beta-Mn₂V₂O₇ / DFT-PBE (remark: not the ground state) / average nearest-neighbor distance around Mn (CN = 6) 2.140 Å
orthorhombic Sc₂MnS₃ (space group Immm) / DFT-PBEsol (remark: not the ground state) / average nearest-neighbor distance around Mn (CN = 6) 2.540 Å